Computed values

| Compound | Symmetry | Case | Functional | Result |
|---|---|---|---|---|
| tetragonal PtAg4 | I4/m | - | PET-OMat-S (machine-learned potential) | compression modulus 110 GPa |
| rhombohedral CoNi2Zn(10-10) | R-3m | film 4.3 angstroms in thickness | r2SCAN meta-GGA | near-Fermi-level density of states (DOS, window half-width ≈ 0.2 eV) 0.949 states/eV per atom; spin polarization around the Fermi energy -57.18 %; largest local spin magnetic moment μ_spin 2.096 Bohr magnetons |
| InP | - | (110) film, about 10 Å thick, with N for the outermost P | DFT-LDA | ionisation energy 5.08 eV |
| HgZnO2 | I-42d | (110) surface, 3.5 Å film | vdW-DF3-opt1 | ionisation energy 6.42 eV |